Q: What does PBEsol give for PdAu2Sn4 in R-3m?
A: The formation enthalpy is -0.27 eV atom⁻¹.

Task: estimate the optB88-vdW result for naldrettite (Pd2Sb) (remark: doubtful: it includes the strain energy of another functional's geometry).
Answer: formation enthalpy -0.38 eV atom⁻¹

Task: estimate the PET-OMat-S (machine-learned potential) result for TaFe3 in Fm-3m, No. 225.
Answer: formation enthalpy -0.10 eV atom⁻¹

Task: estimate the PBEsol result for Mg3Zn4STe6 in R3m, No. 160.
Answer: formation enthalpy -0.63 eV atom⁻¹

Q: What does r2SCAN give for Ag8Ge in I4/mmm?
A: The formation enthalpy is 0.06 eV atom⁻¹.

Q: What does PBEsol give for Pb6GeSi5 in P3m1, No. 156?
A: The formation enthalpy is 0.41 eV atom⁻¹.

Q: What does HSE06 give for Sr2MgBN3 in P4/mmm (remark: doubtful: it includes the strain energy of another functional's geometry)?
A: The formation enthalpy is -0.79 eV atom⁻¹.

Task: estimate the HSE06 result for In3BP3As in Amm2, No. 38 (remark: doubtful: it includes the strain energy of another functional's geometry).
Answer: formation enthalpy -0.01 eV atom⁻¹

Task: estimate the LDA result for C6H6INO in P21 (remark: doubtful: it includes the strain energy of another functional's geometry).
Answer: formation enthalpy -0.21 eV atom⁻¹

Q: What does optB86b-vdW give for TaW2Mo8 in C2/m, No. 12 (remark: doubtful: it includes the strain energy of another functional's geometry)?
A: The formation enthalpy is -0.05 eV atom⁻¹.

Q: What does SevenNet-0 (machine-learned potential) give for NbWS4 in P2/m, No. 10 (remark: doubtful: it includes the strain energy of another functional's geometry)?
A: The formation enthalpy is -0.88 eV atom⁻¹.

Task: estimate the SG4 result for MgS in P3m1, No. 156 (remark: doubtful: it includes the strain energy of another functional's geometry).
Answer: formation enthalpy -1.31 eV atom⁻¹
Measurements on MgS (Fm-3m) find a formation enthalpy of -1.793 eV/atom (298.15 K).

Q: What does SG4 give for HgGaSbSe in R3m, No. 160?
A: The formation enthalpy is -0.17 eV atom⁻¹.

Q: What does PBEsol give for Ir2CuAl in P4/mmm, No. 123?
A: The formation enthalpy is -0.36 eV atom⁻¹.

Q: What does PBEsol give for W3MoS6Se2 in P3m1, No. 156 (remark: doubtful: it includes the strain energy of another functional's geometry)?
A: The formation enthalpy is -0.88 eV atom⁻¹.

Task: estimate the rev-vdW-DF2 result for Ta2HgBr6 in C2/m, No. 12.
Answer: formation enthalpy -0.90 eV atom⁻¹